Calculated properties

r2SCAN molecular dynamics predicts that the recoil ejection of O from the surface of O/Ge(100) at a coverage of 3.1 nm⁻² (substrate initially bare with p(2×2) buckled dimers) (T = 0 K, cell area A = 1.28 nm², E_recoil = 7.963 eV, outward and ⊥ surface, O bound to 2 substrate Ge atoms, height −0.13 Å relative to the topmost atom, single trajectory) has a local moment μ_O (within atomic spheres, t = 66.34 fs) of 1.28 μB and a local moment μ_O (within atomic spheres, t = 86.48 fs) of 1.36 μB.